Computed values

| formula | symmetry | system | theory | adsorption energy E_ads of CO on a surface metal or metalloid cation [eV] |
|---|---|---|---|---|
| TiV2O4 | Fd-3m | (310) surface | r2SCAN+U | -1.94 |